gaseous (SiF3)2O, name: hexafluorodisiloxane by binary-encounter-Bethe (BEB) theory on Hartree-Fock orbitals with an ωB97M-V threshold -> peak electron-impact TICS 10.2 Å²
monoclinic hafnium oxide (P21/c), N-on-O substitution complexed with a N-on-O substitution (N_O–N_O), charge +2, spin 1, on the O site with 3 Hf at a mean 2.08 Å and the O site with 3 Hf at a mean 2.08 Å, about C1 symmetry, nucleus: Hf with 6 O at 2.06 to 2.22 Å and 1 N at 2.26 Å, 2.26 Å from the atom with the most spin by HSE06 hybrid DFT -> atomic spin population (Voronoi partitioning) 0.033 electrons, spin-up minus spin-down s occupation in the atom's PAW sphere 0.002 electrons, integrated p spin density inside the atomic PAW sphere 0.004 electrons, d-orbital spin population in the atom's PAW sphere 0.022 electrons
hexagonal tantalum disilicide (P6222), vacancy-mediated Mn diffusion, Ta-site substitutional–vacancy pair, vacancy also on the Ta site by r2SCAN meta-GGA (remark: not checked against measurements; an upper bound; a lower path may be missing; activation energies built on it missed their lab check) -> migration energy along [001] 5.74 eV, upper bound on the barrier to 3D long-range migration, E_m 5.85 eV, peak energy of the highest impurity–vacancy exchange step, measured from the most strongly bound impurity–vacancy pair 2.72 eV
amorphous indium gallium zinc oxide with an atomic ratio of In:Ga:Zn = 3:2:1, O atom (bonded to 2 In and 1 Ga; 3.09 Å from the defect) at an O vacancy (charge 0; the missing O was bonded to 2 In, 1 Ga and 1 Zn; nearest metals Zn at 1.7 Å, Ga at 1.7 Å, In at 2.6 Å, In at 3.0 Å and In at 3.7 Å) by HSE06 on r2SCAN geometries (remark: such values missed their lab check; a learned potential made the glass) -> ¹⁷O quadrupole coupling constant (C_Q) 5.54 MHz
a single Au adatom on Co(0001) by transition-state theory on r2SCAN+rVV10 with RPBE's prefactor (remark: this method missed its lab check on barriers) -> single-path hopping rate in the most favorable direction at 25 °C 2.5e+10 s⁻¹
gas-phase reaction SiH(OMe)3 → SiH(OMe)2 + OMe by ωB97M-V//PBE0-D3(BJ) (remark: not checked against measurements) -> bond dissociation enthalpy at 298 K 507.7 kJ mol⁻¹, Gibbs energy change on reaction at 298 K and 1 bar 455 kJ mol⁻¹, Gibbs energy change on reaction at 500 K and 1 bar 417 kJ mol⁻¹, Gibbs energy change on reaction at 700 K and 1 bar 380 kJ mol⁻¹
iPr-dad adsorbed on Al/Ni-terminated NiAl(110), iPr-dad: 1,4-diisopropyl-1,4-diazabutadiene by detailed balance with unit sticking on r2SCAN+rVV10//rev-vdW-DF2 (remark: the same calculation in rev-vdW-DF2 missed its lab check on binding energies) -> log10 of the desorption rate constant in s⁻¹ at 200 °C -5.8, log10 of the desorption rate constant in s⁻¹ at 300 °C -1.4, log10 of the desorption rate constant in s⁻¹ at 400 °C 1.6
single gas-phase pair of neutral Cs and Hg atoms, lowest electronic state found, head-on collision, vs. center-of-mass energy by scalar-relativistic CCSD(T) (remark: not checked against measurements) -> r_min at 1000 eV 0.787 angstrom, r_min at 3000 eV 0.577 angstrom
the aqueous oxidation of the Si-Si bond of Si(SiH3)2(OH)-SiH3 (a cluster model of silicon) by H2O2, 6 further explicit waters, etchant at 1 mol/L, an alternative to the lowest path found, multistep oxidation by r2SCAN-D4/SMD//B3LYP-D4 (remark: this method missed its lab check) -> effective activation Gibbs energy at 25 °C (maximum rise above the lowest preceding minimum, reactants included) 70.0 kJ mol⁻¹
gaseous Ta(NMe2)2⁻, triplet, anion of: bis(dimethylamido)tantalum by r2SCAN-D4//ωB97X-D3(BJ) (remark: the singlet is spin-contaminated, so the true gap is probably about twice this) -> ΔE_elec(singlet − triplet) -0.01 eV
near-interface oxygen vacancy in a-Al2O3/a-SiO2, 5.2 Å from interface 1 in a-Al2O3, coordinated by 4 Al by HSE06 hybrid DFT (remark: one site in one model; a metastable level; includes a wider rearrangement of the stack; not converged with the cell's size; this method missed its lab check) -> E_t − E_v (+1/0), a-Al2O3 3.84 eV, depth of the (+1/0) defect level below the conduction band edge of amorphous Al2O3 1.59 eV, E_t − E_v (+1/0), a-SiO2 4.36 eV, depth of the (+1/0) defect level below the conduction band edge of amorphous SiO2 3.11 eV
oxidation of the Ge–H bond in the Ge cluster model GeH(GeH3)F-H by peracetic acid in aqueous solution, 1 M etchant, +3 explicit H2O, multi-step oxidation by ωB97M-V/SMD//B3LYP-D4 (remark: this method missed its lab check; no saddle was found, so a constrained structure stands in for it) -> electronic energy ΔE of the first TS (formation of the germanium-oxygen bond) with the isolated reactants as zero -22.3 kJ mol⁻¹
surface reaction RuCl(CO)3(ads) + AlH3Cl(ads) → RuHCl(CO)3(ads) + AlH2Cl(ads) on Al-terminated RuAl(100) by RPBE//rev-vdW-DF2 (remark: this method puts whole depositions too far uphill) -> reaction energy relative to isolated adsorbed species, without coadsorbate interactions 0.27 eV
InGaZnO4 in the amorphous state, Zn atom (neighbours O at 1.89, 1.91, 1.99 and 2.14 Å; nearest metal Zn at 2.83 Å; 2.48 Å from the defect) at an O vacancy (charge +2; the missing O was bonded to 1 In and 2 Zn; nearest metals In at 2.2 Å, Zn at 2.4 Å, Zn at 2.5 Å, Ga at 2.7 Å and Ga at 2.8 Å) by r2SCAN meta-GGA (remark: such values missed their lab check; a learned potential made the glass) -> ⁶⁷Zn quadrupole coupling C_Q (eQV_zz/h) 28.2 MHz, asymmetry η_Q of the quadrupole coupling tensor 0.25
zinc-blende SiGe (F-43m), P on Ge's site next to a vacancy of Si, an ordered alloy, charge -2, spin 1/2, about Cs symmetry, nucleus: Si with 4 Ge at 2.40 to 2.42 Å, 6.32 Å from the atom with the most spin, mean of 2 alike by PBEsol on HSE06 geometries (remark: the isotropic part lacks core polarization) -> isotropic ²⁹Si hyperfine parameter A_iso -10.9 MHz, anisotropic part b of the silicon-29 hyperfine interaction (where A∥ = a + 2b) -1.98 MHz
gas-phase dissociative ionization e⁻ + GeMe(CF3) → GeMe + CF3⁺ + 2 e⁻ by ωB97M-V//ωB97X-D3(BJ) (remark: not checked against measurements) -> thermochemical threshold at 0 K 11.77 eV